Formula & Symmetry & Method & Remark & Energy of formation [eV per atom] \\
\hline
La$_3$Sb$_2$Te & No. 164 & r²SCAN & - & -1.7 \\
tungsten monosulfide & No. 187 & HSE & doubtful: it includes the strain energy of another functional's geometry & 0.3 \\
Sr$_2$K$_2$AsP & No. 115 & GGA-PBEsol & - & -0.7 \\
ZrHfSe$_2$Te$_2$ & No. 10 & rVV10 & - & -1.0 \\
CuNiY$_2$C & No. 123 & HSE & - & -0.3 \\
InLiNa$_2$Cl$_6$ & No. 146 & LDA & - & -1.8 \\
TiZrC$_2$ & No. 164 & r²SCAN-L & - & -0.8 \\
Ni$_4$CaAsP$_2$ & No. 123 & LDA & - & -0.7 \\